Task: estimate the r²SCAN on HSE06 geometries result for As on N's site next to Fe on Ga's site in wurtzite GaN in P63mc (charge 0, spin 5/2, about C3v symmetry, nucleus: Ga with 4 N at 1.96 to 1.97 Å, 5.62 Å from the atom with the most spin) (remark: the isotropic part lacks core polarization; in a test radical the isotropic part was over 25% off the all-electron value).
Answer: isotropic hyperfine parameter a(⁶⁹Ga) -3.33 MHz and anisotropic part (A∥ − a_iso)/2 of the ⁶⁹Ga hyperfine interaction 0.15 MHz